transition-state theory on rev-vdW-DF2//r2SCAN+rVV10 predicts that TiBr4 adsorbed on a full inhibitor layer of (dimethylamino)trimethylsilane (bound by SiMe3(NMe2) → SiC5H14N* + ½ H2; 1.9 per nm²), less one molecule per cell, on bare ruthenium(0001) (cell footprint 1.57 nm², gas pressure set to 10 Pa) (remark: not checked against measurements; with estimated vibrations) has a base-10 logarithm of the equilibrium fractional coverage of the intact adsorbate at 400 °C, without reactions of 0.0.
transition-state theory on rev-vdW-DF2//r2SCAN+rVV10 gives tetrakis(dimethylamido)hafnium adsorbed on θ-TaN(0001) with every next-layer N site taken by NH (cell footprint 0.89 nm², gas pressure set to 10 Pa) (remark: not checked against measurements; a structure isn't fully relaxed; its electronic state is in doubt) a base-10 logarithm of the equilibrium fractional coverage of the intact adsorbate at 250 °C, without reactions of -8.8.
transition-state theory on optB88-vdW//r2SCAN+rVV10 gives tricarbonyl(trimethylenemethane)ruthenium adsorbed on W(110) surface covered by half a monolayer of oxygen on triply coordinated sites in a (2×1) pattern (cell footprint 1.13 nm², gas pressure set to 10 Pa) (remark: not checked against measurements; a bond of the adsorbed molecule is much longer than in the gas; a lower, reacted state exists) a base-10 logarithm of the equilibrium fractional coverage of the intact adsorbate at 250 °C, without reactions of -8.5.
transition-state theory on rev-vdW-DF2//r2SCAN+rVV10 gives tetrakis(dimethylamido)zirconium adsorbed on a full inhibitor layer of butanethiol (bound by BuSH + OH* → C4H9S* + H2O; 3.0 per nm²), less one molecule per cell, on hydroxylated monoclinic ZrO₂(-111) with 4.5 bridging OH nm⁻² (cell footprint 1.33 nm², gas pressure set to 10 Pa) (remark: not checked against measurements; it binds more strongly between the inhibitors; with estimated vibrations) a base-10 logarithm of the equilibrium fractional coverage of the intact adsorbate at 250 °C, without reactions of -11.1.
transition-state theory on rev-vdW-DF2//r2SCAN+rVV10 predicts that H2 adsorbed on a full inhibitor layer of butanethiol (bound by BuSH → C4H9S* + ½ H2; 5.4 per nm²) on bare platinum(111) (cell footprint 1.67 nm², gas pressure set to 10 Pa) (remark: r2SCAN+rVV10 missed its lab check on layers' densities and losses; the reference surface relaxed to a lower form) has a base-10 logarithm of the equilibrium fractional coverage of the intact adsorbate at 250 °C, without reactions of -6.1.
transition-state theory on optB88-vdW//r2SCAN+rVV10 gives bis(ethylcyclopentadienyl)ruthenium adsorbed on a full inhibitor layer of butanethiol (bound by BuSH + OH* → C4H9S* + H2O; 3.8 per nm²) on disordered RuO2 layer on Ru(0001), with 3.8 OH per nm² (a model of ruthenium's native oxide) (1.57 nm² cell, gas at 10 Pa) (remark: not checked against measurements; its electronic state is in doubt; one patch of a glass that a learned potential made; with estimated vibrations) a base-10 logarithm of the equilibrium fractional coverage of the intact adsorbate at 250 °C, without reactions of -6.5.
transition-state theory on rev-vdW-DF2//r2SCAN+rVV10 gives tetrakis(dimethylamido)hafnium adsorbed on β-Si₃N₄(0001) with a mixed termination of Si-H at 6.0 nm⁻² and NH at 6.0 nm⁻² (cell footprint 1.50 nm², gas pressure set to 10 Pa) (remark: not checked against measurements) a base-10 logarithm of the equilibrium fractional coverage of the intact adsorbate at 250 °C, without reactions of -11.5.
transition-state theory on r2SCAN+rVV10 predicts that tetrakis(dimethylamido)hafnium adsorbed on a full inhibitor layer of 1-octanethiol (bound by OctSH + OH* → C8H17S* + H2O; 4.2 per nm²), less one molecule per cell, on a-HfO₂ with a surface OH coverage of 6.7 per nm² (cell footprint 1.19 nm², gas pressure set to 10 Pa) (remark: not checked against measurements; one patch of a glass that a learned potential made; with estimated vibrations) has a base-10 logarithm of the equilibrium fractional coverage of the intact adsorbate at 250 °C, without reactions of -9.1.
transition-state theory on rev-vdW-DF2//r2SCAN+rVV10 predicts that H2O adsorbed on a full inhibitor layer of butanethiol (bound by BuSH + OH* → C4H9S* + H2O; 5.7 per nm²) on wurtzite-type CoO(0001) surface with a bridging OH coverage of 5.7 nm⁻² (model of the native oxide of Co) (cell footprint 1.40 nm², gas pressure set to 10 Pa) (remark: r2SCAN+rVV10 missed its lab check on layers' densities and losses; includes a rearrangement of the surface; may be too slow, as its settled product isn't used; this method nearly closes the oxide's gap) has a base-10 logarithm of the equilibrium fractional coverage of the intact adsorbate at 250 °C, without reactions of -14.1.
transition-state theory on r2SCAN+rVV10 predicts that HfCl4 adsorbed on a full inhibitor layer of 1,3-diisopropylimidazol-2-ylidene (bound by IiPr → IiPr*; 1.3 per nm²) on bare copper(111) (cell footprint 1.48 nm², gas pressure set to 10 Pa) (remark: not checked against measurements; it binds more strongly between the inhibitors; rates may be too high at low temperature; with estimated vibrations) has a base-10 logarithm of the equilibrium fractional coverage of the intact adsorbate at 250 °C, without reactions of -8.2.
transition-state theory on r2SCAN+rVV10 predicts that tricarbonyl(trimethylenemethane)ruthenium adsorbed on a full inhibitor layer of butylphosphonic acid (bound by BuPO3H2 → PC4H10O3* + ½ H2; 5.4 per nm²), less one molecule per cell, on bare cobalt(0001) (cell footprint 1.47 nm², gas pressure set to 10 Pa) (remark: not checked against measurements; with estimated vibrations) has a base-10 logarithm of the equilibrium fractional coverage of the intact adsorbate at 250 °C, without reactions of -9.2.
transition-state theory on r2SCAN+rVV10 predicts that Mo(CO)6 adsorbed on a full inhibitor layer of trimethoxy(phenyl)silane (bound by SiPh(OMe)3 + H* → SiC8H11O2* + CH4O; 1.8 per nm²), less one molecule per cell, on a-Al₂O₃ with a surface OH coverage of 7.2 per nm² (cell footprint 1.11 nm², gas pressure set to 10 Pa) (remark: not checked against measurements; one patch of a glass that a learned potential made; the slab has a lower form; with estimated vibrations) has a base-10 logarithm of the equilibrium fractional coverage of the intact adsorbate at 250 °C, without reactions of -6.0.